MgHgSiGeP4 (I-4) by PBEsol -> mean high-frequency relative permittivity 11.83, mean long-wavelength refractive index 3.440
Tl2H2I3Br (Fmm2) by r2SCAN -> mean high-frequency relative permittivity 4.768, mean long-wavelength refractive index 2.183
ordered CsK0.75Rb0.25Te (P-43m) by PBEsol -> mean high-frequency relative permittivity 3.607, mean long-wavelength refractive index 1.899, birefringence (ne − no) 0.000
Ca4Te3O (Pm-3m) by SOGGA (remark: doubtful) -> mean high-frequency relative permittivity 6.742, mean long-wavelength refractive index 2.597